r²SCAN + spin-orbit coupling predicts that monoclinic Mn<sub>2</sub>LiKSi<sub>4</sub>O<sub>12</sub> in C2/m, No. 12 has a MAE density of 0.86 MJ/m³ and an E<sub>MAE</sub> of 0.64 meV per magnetic atom.

r²SCAN+U gives monoclinic sodium thallium cobalt fluoride (Na<sub>2</sub>Tl<sub>2</sub>CoF<sub>6</sub>) in C2/m, No. 12 an electron mass 4° off the a-axis of 0.60 m₀, an effective mass of electrons along the crystallographic b axis of 0.64 m₀ and an electron m* at 4° relative to the a–b plane normal of 2.6 m₀.